Computed values

## (0001) face of beta-Si₃N₄ bearing 6.0 NH₂ and 6.0 NH species per square nanometre, C atom (in a molecule with no bond to the surface; bonded to 3 H and N; one of 4 alike) of intact adsorbed W(NtBu)2(NMe2)2, surface coverage 0.67 nm⁻²
r²SCAN ΔSCF on r²SCAN+rVV10 geometries results
remark: not checked against measurements
core-level C 1s binding-energy shift (relative to C bonded to 3 H and N in gaseous W(NtBu)2(NMe2)2): -0.91 eV
initial-state part of the C 1s shift (relative to C bonded to 3 H and N in gaseous W(NtBu)2(NMe2)2): -0.05 eV
final-state (screening) part of the C 1s shift (relative to C bonded to 3 H and N in gaseous W(NtBu)2(NMe2)2): -0.86 eV

## pristine molybdenum (110) substrate, C atom (bonded to H and 2 C, and to 2 Mo of the surface; one of 2 alike) of intact adsorbed Ru(acac)3, surface coverage 0.65 nm⁻²
RPBE ΔSCF on r²SCAN+rVV10 geometries results
remark: not checked against measurements; partly dissociated, with a bond stretched by over 18%; at best metastable, as a reacted form is lower
core-level C 1s binding-energy shift (relative to C bonded to 4 H in gaseous CH4, after adding the adsorbate-free surface's work function): -2.01 eV

## bare Ru(0001), C atom (bonded to N and 3 C; C-N 1.50 Å, C-C 1.52 to 1.53 Å) of intact adsorbed Mo(NtBu)2(NMe2)2, coverage 0.63 per nm²
r²SCAN ΔSCF on r²SCAN+rVV10 geometries results
remark: not checked against measurements; partly dissociated, with a bond stretched by over 18%
core-level C 1s binding-energy shift (relative to C bonded to N and 3 C in gaseous Mo(NtBu)2(NMe2)2, after adding the adsorbate-free surface's work function): -0.33 eV
initial-state part of the C 1s shift (relative to C bonded to N and 3 C in gaseous Mo(NtBu)2(NMe2)2, after adding the adsorbate-free surface's work function): 1.54 eV
final-state (screening) part of the C 1s shift (relative to C bonded to N and 3 C in gaseous Mo(NtBu)2(NMe2)2, after adding the adsorbate-free surface's work function): -1.87 eV

## clean anatase TiO₂(101), C atom (bonded to H, C and S; one of 2 alike) of intact adsorbed thiophene, surface coverage 0.86 nm⁻²
PBEsol ΔSCF on r²SCAN+rVV10 geometries results
remark: not checked against measurements
core-level C 1s binding-energy shift (relative to C bonded to H, C and S in gaseous thiophene): -0.56 eV

## SiO₂ (amorphous, 4.1 surface OH per nm²), C atom (in a molecule with no bond to the surface; bonded to 3 H and Si; one of 3 alike) of intact adsorbed SiMe3F, surface coverage 0.69 nm⁻²
PBEsol ΔSCF on r²SCAN+rVV10 geometries results
remark: not checked against measurements; one small patch, and a learned potential made the glass; the surface is metastable, as it has a lower form
core-level C 1s binding-energy shift (relative to C bonded to 3 H and Si in gaseous SiMe3F): -0.86 eV

## bare (1̄11) surface of monoclinic HfO₂, C atom (in C4H10N; bonded to 3 H and C; one of 2 alike) of the adsorbed product of the step SiH2(NEt2)2 → SiH2(NEt2)* + NEt2*, surface coverage 0.76 nm⁻²
PBEsol ΔSCF on r²SCAN+rVV10 geometries results
remark: not checked against measurements; the product may have lower forms
core-level C 1s binding-energy shift (relative to C bonded to 3 H and C in gaseous SiH2(NEt2)2): -0.74 eV

## pristine tungsten (110) substrate, C atom (bonded to 3 H and N; C-N 1.44 Å; one of 4 alike) of intact adsorbed Sn(NMe2)4, surface coverage 0.88 nm⁻²
RPBE ΔSCF on r²SCAN+rVV10 geometries results
remark: not checked against measurements; at best metastable, as a reacted form is lower
core-level C 1s binding-energy shift (relative to C bonded to 3 H and N in gaseous Sn(NMe2)4, after adding the adsorbate-free surface's work function): -1.15 eV

## Si(100)-(2×1) with every dimer capped by one OH and one H, the OH groups aligned on one side of the row, C atom (in C5H2F6O2; bonded to 3 F and C; one of 2 alike) of reacted hexafluoroacetylacetone (enol) (inserted into a surface Si-Si bond), surface coverage 0.85 nm⁻²
r²SCAN ΔSCF on r²SCAN+rVV10 geometries results
remark: not checked against measurements; the surface is metastable, as it has a lower form; other products may be lower; less sure, as electrons probably drifted into a level that the hole pulls down
core-level C 1s binding-energy shift (relative to C bonded to 3 F and C in gaseous Hhfac, a mean over 2 such atoms): -2.58 eV
final-state (screening) part of the C 1s shift (relative to C bonded to 3 F and C in gaseous Hhfac, a mean over 2 such atoms): -1.77 eV

## surface-hydroxylated (0001) α-Al₂O₃ (areal density of bridging OH = 15.3 nm⁻²), C atom (in a molecule with no bond to the surface; bonded to H and 2 C; one of 5 alike) of intact adsorbed benzaldehyde, surface coverage 0.73 nm⁻²
PBEsol ΔSCF on r²SCAN+rVV10 geometries results
remark: not checked against measurements; less sure, as electrons probably drifted into a level that the hole pulls down
core-level C 1s binding-energy shift (relative to C bonded to H and 2 C in gaseous benzaldehyde, a mean over 5 such atoms): -1.20 eV

## clean C54 TiSi₂(001) surface, C atom (bonded to 3 H and N; C-N 1.46 Å; one of 5 alike) of intact adsorbed SiH(NMe2)3, surface coverage 0.64 nm⁻²
RPBE ΔSCF on r²SCAN+rVV10 geometries results
remark: not checked against measurements; the thin slab distorts; the surface is metastable, as it has a lower form; the hole is probably overscreened in this small cell
core-level C 1s binding-energy shift (relative to C bonded to 3 H and N in gaseous SiH(NMe2)3, after adding the adsorbate-free surface's work function): -0.98 eV

## bare (1̄11) surface of monoclinic ZrO₂, C atom (bonded to 2 O and C, and to O of the surface) of intact adsorbed EtCOOH, surface coverage 0.75 nm⁻²
HSE06 ΔSCF on r²SCAN+rVV10 geometries results
remark: not checked against measurements; at best metastable, as a reacted form is lower; a bond of the surface opens
core-level C 1s binding-energy shift (relative to C bonded to 2 O and C in gaseous EtCOOH): -0.93 eV

## AlN(0001) with 75% F coverage relative to the top-layer Al sites, C atom (bonded to 3 H and Si) of intact adsorbed SiMe3Cl, surface coverage 1.00 nm⁻²
PBEsol ΔSCF on r²SCAN+rVV10 geometries results
remark: not checked against measurements; the slab has an unscreened polarization field; at best metastable, as a reacted form is lower; a bond of the surface opens
core-level C 1s binding-energy shift (relative to C bonded to 3 H and Si in gaseous SiMe3Cl): 0.60 eV

## SiO2 on 4H-SiC(1-100), C atom (bonded to 1 C at 1.73 Å and 3 Si at 1.90 to 2.00 Å; bonded to the added C; 1.2 Å into the 4H-SiC from the interface) at C on Si's site (charge 0; 2.0 Å into the 4H-SiC from the interface) in a stack
r²SCAN ΔSCF on HSE06 geometries results
remark: atoms' shifts narrowly missed their lab check; one small model of the interface
core-level C 1s binding-energy shift (relative to the mean line inside the 4H-SiC without the defect): 0.79 eV

## hydroxylated wurtzite ZnO(0001) (5.6 bridging OH/nm²), C atom (in C2H7InNO; bonded to 3 H and N; one of 2 alike) of the adsorbed product of the step O-In(NMe2)2* + H2O → O-In(NMe2)(OH)* + HNMe2 (earlier: In(NMe2)3 monomer binds at O-H and loses NMe2 as HNMe2), surface coverage 0.92 nm⁻²
r²SCAN ΔSCF on r²SCAN+rVV10 geometries results
remark: not checked against measurements; the slab has an unscreened polarization field; the product may have lower forms
core-level C 1s binding-energy shift (relative to C bonded to 3 H and N in gaseous In(NMe2)3): -2.12 eV
initial-state part of the C 1s shift (relative to C bonded to 3 H and N in gaseous In(NMe2)3): -0.88 eV
final-state (screening) part of the C 1s shift (relative to C bonded to 3 H and N in gaseous In(NMe2)3): -1.24 eV

## bare RuAl(110), C atom (bonded to H, 2 C and Ru; C-C 1.44 to 1.46 Å, C-Ru 2.12 Å; one of 2 alike) of intact adsorbed Ru(EtCp)2, coverage 1.00 per nm²
r²SCAN ΔSCF on r²SCAN+rVV10 geometries results
remark: not checked against measurements; partly dissociated, with a bond stretched by over 18%; at best metastable, as a reacted form is lower
core-level C 1s binding-energy shift (relative to C bonded to H, 2 C and Ru in gaseous Ru(EtCp)2, a mean over 2 such atoms, after adding the adsorbate-free surface's work function): -0.95 eV
initial-state part of the C 1s shift (relative to C bonded to H, 2 C and Ru in gaseous Ru(EtCp)2, a mean over 2 such atoms, after adding the adsorbate-free surface's work function): 1.22 eV
final-state (screening) part of the C 1s shift (relative to C bonded to H, 2 C and Ru in gaseous Ru(EtCp)2, a mean over 2 such atoms, after adding the adsorbate-free surface's work function): -2.17 eV

## bare 4H-polytype SiC(112̄0), C atom (in C5H7O2; bonded to 3 H and C; one of 2 alike) of reacted acetylacetone (enol) (split into C5H7O2 (on C and Si) and H (on C)), surface coverage 0.93 nm⁻²
r²SCAN ΔSCF on r²SCAN+rVV10 geometries results
remark: not checked against measurements; other products may be lower
core-level C 1s binding-energy shift (relative to C bonded to 3 H and C in gaseous Hacac, a mean over 2 such atoms): -1.11 eV
initial-state part of the C 1s shift (relative to C bonded to 3 H and C in gaseous Hacac, a mean over 2 such atoms): 0.25 eV
final-state (screening) part of the C 1s shift (relative to C bonded to 3 H and C in gaseous Hacac, a mean over 2 such atoms): -1.36 eV